Crystal, Space group, Case, Method, Remark, Result
"Mo(110), with half a layer of O in threefold hollows (2×1)", -, "Si atom (in C8H21N2Si; bonded to H and 2 N, and to O of the surface) of reacted SiH2(NHtBu)2 (split into C8H21N2Si (on O) and H (on Mo)), coverage 0.55 per nm²", PBEsol ΔSCF on r2SCAN+rVV10 geometries, not checked against measurements; other products may be lower, "core-level Si 2p3/2 binding-energy shift (relative to Si bonded to 2 H and 2 N in gaseous SiH2(NHtBu)2, after adding the adsorbate-free surface's work function) 0.58 eV"
elementary step BH3* → BH2* + H* on the Ru(10-15) surface precovered by 2.4 Me-amd nm⁻², -, "1.69 nm² cell, Me-amd: N,N'-dimethylacetamidinate", harmonic transition-state theory on rev-vdW-DF2, this method missed its lab check on clean surfaces' barriers, "200 °C forward rate constant, log10(k/s⁻¹) 12.9; 300 °C forward rate constant, log10(k/s⁻¹) 13.0; 400 °C forward rate constant, log10(k/s⁻¹) 13.0; log10 of the reverse rate constant in s⁻¹ at 300 °C, per site at unit coverages 9.4"
aqueous reaction of the OH⁻ ion with Ti(OH)3–OSi(OH)3 (a molecular model of titanium silicate) to cleave the Ti–O linkage, -, "microsolvated by 3 additional H2O, c(etchant) = 1 mol/L, bond hydrolysis", r2SCAN-D4/SMD//B3LYP-D4, "this method missed its lab check; the vibrations don't confirm a saddle; the metal has fewer neighbors than in many solids, so may react far more easily than its film; the metal may hold too few waters; ωB97M-V's barriers on metals are below measured ones; forms with a further bridge, which can be much lower, were left out", "ΔG‡(25 °C, largest rise from reactants or any earlier minimum) 36.7 kJ mol⁻¹; log10 of the Eyring rate constant per bond (s⁻¹) at 25 °C and 1 M etchant 6.4"
CuAl2, I4/mcm, "Mn-C pair (Mn on Cu's site and interstitial C), θ phase structure, 96-site supercell, 3.99 Å apart, sharing 1 host neighbour, C beside 4 Al", r²SCAN, the functionals find different magnetic states, atomic magnetic moment of manganese 2.73 Bohr magnetons; atomic magnetic moment of carbon 0.01 Bohr magnetons
gaseous SbCl3(SMe2), -, name: trichloro(dimethyl sulfide)antimony, r2SCAN-D4//ωB97X-D3(BJ), not checked against measurements, first vertical ionization energy 8.63 eV; IP_ad (cation is a complex of weakly interacting fragments) 8.15 eV; EA_vert 0.31 eV; EA_ad 1.73 eV; anion vertical electron detachment energy (VEDE) 3.24 eV
SiH2I2 adsorbate on Si-terminated TaSi2(10-12) bearing 6.5 I atoms nm⁻², -, 1.53 nm² surface supercell, RPBE//rev-vdW-DF2, the same calculation in rev-vdW-DF2 missed its lab check on clean surfaces; the surface itself rearranges; an adsorbed state may be short-lived; it may split as it lands; the search may have missed a lower arrangement of the layer, "adsorption energy, with more negative values meaning stronger binding 0.16 eV"
TiSi2, "Cmcm, No. 63", "vacancy-assisted chromium migration, replacing titanium, paired with a titanium vacancy, with a < c < b", optB86b-vdW on r2SCAN geometries, not checked against measurements, impurity–vacancy binding energy (positive if attractive) 0.13 eV
zircon-type ZrSiO4, -, "complex formed by a lanthanum-for-zirconium substitution and an oxygen monovacancy, charge +2, spin 1/2, about C1 symmetry, nucleus: O with 1 Si at 1.64 Å and 2 Zr at 2.13 to 2.28 Å, 2.7 Å from the atom with the most spin", r2SCAN on HSE06 geometries, the defect's images may have set the spin's place, electric quadrupole interaction constant eQV_zz/h of O-17 2.97 MHz; site spin magnetisation (Voronoi-cell integration) 0.015 electrons
anatase TiO2(001) hydroxylated to 4.7 terminal OH groups/nm², -, "N atom (bonded to H and 2 C, and to Ti of the surface) of intact adsorbed HNMe2, surface coverage 0.78 nm⁻²", r2SCAN ΔSCF on r2SCAN+rVV10 geometries, "not checked against measurements; the real surface's full reconstruction is left out; at best metastable, as a reacted form is lower", core-level N 1s binding-energy shift relative to N bonded to H and 2 C in gaseous HNMe2 0.59 eV; initial-state part of the N 1s shift (relative to N bonded to H and 2 C in gaseous HNMe2) 2.49 eV; final-state (screening) part of the N 1s shift (relative to N bonded to H and 2 C in gaseous HNMe2) -1.90 eV
"Ta(NH3)F5* → TaF5* + NH3* on TaN(10-11) (ε phase, N-term.)", -, -, harmonic transition-state theory on optB88-vdW//rev-vdW-DF2, the same calculation in rev-vdW-DF2 missed its lab check on barriers, "200 °C forward rate constant, log10(k/s⁻¹) 6.1; 300 °C forward rate constant, log10(k/s⁻¹) 7.6; 400 °C forward rate constant, log10(k/s⁻¹) 8.7; log10 of the reverse rate constant in s⁻¹ at 300 °C, per site at unit coverages 2.8"
hydroxylated α-Al2O3(0001) substrate with 5.1 × 10¹⁴ terminal and 5.1 × 10¹⁴ bridging OH groups per cm², -, "C atom (bonded to H and 2 C) of intact adsorbed acetylacetone (enol), surface coverage 0.73 nm⁻²", PBEsol ΔSCF on r2SCAN+rVV10 geometries, not checked against measurements; a bond of the surface opens, ΔBE(C 1s) vs. C bonded to H and 2 C in Hacac(g) 0.63 eV
Ga2O3 in the amorphous state, -, "Ga atom (bonded to 5 O at 1.84 to 2.23 Å), quenched, defect-free, sample ID 8", r²SCAN, such values missed their lab check; a learned potential made the glass, ⁷¹Ga quadrupole coupling constant (C_Q) 16.1 MHz; electric field gradient asymmetry parameter 0.41
m-ZrO2, -, "platinum-for-zirconium substitution, charge +2, spin 1, about C1 symmetry, nucleus: Zr with 7 O at 2.05 to 2.28 Å, 3.72 Å from the atom with the most spin", DD-PBE0 on HSE06 geometries, "hardly checked against measurements for such a metal; a lower, rearranged state exists; the isotropic part lacks core polarization", ⁹¹Zr anisotropic hyperfine coupling constant b (A∥ = a + 2b) -1.20 MHz
amorphous SiO2 with 4.1 × 10¹⁴ OH groups/cm², -, "reaction O-H* + O-Pd(hfac)* → (O)2Pd* + Hhfac (later ligand exchange; following O-H* + Pd(hfac)2 → O-Pd(hfac)* + Hhfac; the grafted Pd is bonded to one O and one OH of the surface), 1.45 nm² surface cell", rev-vdW-DF2//r2SCAN+rVV10, "r2SCAN+rVV10 missed its lab check on barriers; may be largely strain; one patch of a glass that a learned potential made; the path ends above the lowest product, and the step's own rise may be far lower", "overall activation energy (maximum energy increase from any state to any later state, including desorption) 3.27 eV"
a-Ga-Zn-O (cation ratio Ga:Zn = 1:5), -, "Ga atom (bonded to 4 O; 3.57 Å from the defect) at an O vacancy holding one H (charge -1; as H on metal; the missing O was bonded to 2 Ga and 1 Zn; nearest metals Ga at 1.4 Å, Ga at 1.6 Å, Zn at 1.7 Å, Zn at 3.2 Å and Zn at 3.3 Å)", r²SCAN, "not checked against measurements; a learned potential made the glass; it may ionize in a larger cell; metals trap two of the electrons, and in HSE06 such forms are almost never as stable as charge +1; without the cell's charged background, about 0.2 eV higher per unit of positive charge; with the core hole its sign may differ", initial-state Ga 1s binding energy relative to the average for gallium in the defect-free film 0.48 eV; initial-state Ga 1s core-level binding energy shift relative to the same atom in the defect-free structure -0.06 eV
HfO2, Pca21, "interstitial O next to interstitial O, charge +2, at a 3-fold site of O, C1 symmetry, local vibrational mode: the 2nd highest of 3, mainly a stretch of O-O", r²SCAN, -, share of the mode's kinetic energy (on the O with the 2nd shortest nearest-neighbour distance of the defect's 3) 0.50; fractional contribution to the kinetic energy of the mode from one oxygen atom located 1.47 Å from the defect oxygen 0.48